- ZnBeTe₂ (Cm): r2SCAN+rVV10 bulk modulus B_0 56 GPa
- Cs₂Ni₂PuS₄ (C2/m): DFT (r2SCAN) Fermi-level density of states g(E_F) in the presence of SOC 0.49 per eV per atom
- h-erbium manganite: r2SCAN+U average partial charge on erbium by Bader partitioning 2.21 e, average partial charge on manganese by Bader partitioning 1.79 e, average partial charge on oxygen by Bader partitioning -1.33 e
- Mg₁₅In (P-6m2): DFT (r2SCAN) real dielectric function ε_1(633 nm) -33, imaginary relative permittivity (2nk) at 633 nm 11
- PtAu₆In (Amm2): DFT (r2SCAN) free-carrier plasma frequency 6.47 eV, root mean square (RMS) electron velocity on the Fermi surface 9.00 ×10⁵ m/s, ρ_0 × λ 11.9 ×10⁻¹⁶ Ω m², lowest Drude plasma frequency 5.29 eV, maximum plasma frequency 7.66 eV, product of resistivity and electron mean free path along the most favourable axis 9.66 ×10⁻¹⁶ Ω m²
- C₇H₁₄BiNO₂S₂ (P2₁): r2SCAN shifted to the HSE06 gap + spin-orbit coupling energy at which direct absorption first reaches 1 per micrometre 3.55 eV, theoretical E_onset − E_g 0.04 eV, energy at which direct absorption first reaches 10 per micrometre 3.66 eV, α_dir(589 nm) 0.00 per μm, theoretical maximum power conversion efficiency of a 0.5 μm thick solar cell from direct absorption 1.1 %
- Ba₃U₂NpO₉ (P-3m1): r2SCAN+U U spin moment magnitude (with SOC) 1.55 μB, Np spin moment magnitude (with SOC) 2.46 μB, total m_s (with SOC) 6.69 μB per formula unit
- La₇SnCl₁₂ (R-3), 119Sn Mössbauer effect: r2SCAN+rVV10 Sn Mössbauer isomer shift with respect to CaSnO₃ or SnO₂ 1.87 mm/s, ΔE_Q(Sn) -0.43 mm/s, Sn-site V_zz 5.15 ×10²¹ V/m², asymmetry parameter of the electric field gradient at Sn 0.00